Calculated properties

| crystal | space group | system | theory | remark | result |
|---|---|---|---|---|---|
| nickel phosphorus trisulfide | C2/m | +3% strain along the [100] axis, no transverse cell relaxation | PBE+D3(BJ) | not the ground state | average nearest-neighbor distance 2.128 Å; minimum distance from S to its nearest neighbors 2.053 Å; maximum first-shell S–neighbour separation r_max 2.067 Å |
| zeta′-Ag2Ga | - | +1% (0001) biaxial strain, out-of-plane dimension fixed | PBE | - | average nearest-neighbor distance 2.786 Å; minimum distance from Ga to its nearest neighbors 2.743 Å; maximum first-shell Ga–neighbour separation r_max 2.948 Å |